Computed values

With r2SCAN+rVV10, we obtain for triclinic GdAg14Cd6InSn6Te14Se14 [P1, No. 1] a theoretical density of 5.95 g/cm^3, a decomposition energy (negative if stable) of 74 meV per atom and an E_coh of 3.08 eV per atom.
Calculations on monoclinic Mo5OsSi12 (molybdenum osmium silicide) [C2/m, No. 12] (compare: mixture) with RPBE against the same mixture relaxed again yield a RPBE reaction energy for formation from the competing phases of 57 meV per atom.